Calculated properties

When Bi2CoTe5 in P-3m1 is calculated with r²SCAN+rVV10, the theoretical density is 7.79 g cm⁻³, the energy above the convex hull of competing phases is 108 meV atom⁻¹, the cohesive energy per atom is 2.96 eV atom⁻¹ and the electronic density of states at the Fermi level N(E_F) is 0.22 per eV per atom. We ran r²SCAN+rVV10 on Hg2PoS in F-43m and found that its theoretical density is 8.46 g cm⁻³, its energy above the convex hull of competing phases is 103 meV atom⁻¹, its cohesive energy per atom is 1.79 eV atom⁻¹ and its electronic density of states at the Fermi level N(E_F) is 0.16 per eV per atom. We ran r2SCAN on NaZnAl2N3 in P6_3/mmc and found that its theoretical density is 3.83 g cm⁻³, its energy above the convex hull of competing phases is 101 meV atom⁻¹ and its cohesive energy per atom is 4.33 eV atom⁻¹. When CsMgSc7Cr8F48 in R3m is calculated with r²SCAN+U, the theoretical density is 3.08 g cm⁻³ and the energy above the convex hull of competing phases is 38 meV atom⁻¹. When Y2MoO5(O2) in P2_1/c is calculated with r²SCAN+rVV10, the theoretical density is 5.35 g cm⁻³, the energy above the convex hull of competing phases is 97 meV atom⁻¹ and the cohesive energy per atom is 6.31 eV atom⁻¹. We ran r²SCAN+U on LiCuO2 in I4_1/a and found that its theoretical density is 4.65 g cm⁻³ and its energy above the convex hull of competing phases is 65 meV atom⁻¹. We ran r2SCAN on BaBe4O5 in C2 and found that its theoretical density is 4.18 g cm⁻³, its energy above the convex hull of competing phases is 33 meV atom⁻¹ and its cohesive energy per atom is 6.07 eV atom⁻¹. We ran r²SCAN+rVV10 on Cr2Sn2S5 in Pnma and found that its theoretical density is 4.39 g cm⁻³, its energy above the convex hull of competing phases is 44 meV atom⁻¹ and its cohesive energy per atom is 4.09 eV atom⁻¹. When TaTc3O12 in Im-3m is calculated with r2SCAN, the theoretical density is 5.15 g cm⁻³, the energy above the convex hull of competing phases is 85 meV atom⁻¹, the cohesive energy per atom is 5.49 eV atom⁻¹ and the electronic density of states at the Fermi level N(E_F) is 0.21 per eV per atom. We ran r²SCAN+U on CuCd4O5 in C2/c and found that its theoretical density is 7.88 g cm⁻³ and its energy above the convex hull of competing phases is 27 meV atom⁻¹. We ran r²SCAN+U on Sr3NiO4 in Pmmm and found that its theoretical density is 5.38 g cm⁻³ and its energy above the convex hull of competing phases is 36 meV atom⁻¹. We ran r²SCAN+rVV10 on AgTaSb2Te6 in P1 and found that its theoretical density is 7.29 g cm⁻³, its energy above the convex hull of competing phases is 53 meV atom⁻¹, its cohesive energy per atom is 3.37 eV atom⁻¹ and its electronic density of states at the Fermi level N(E_F) is 0.33 per eV per atom.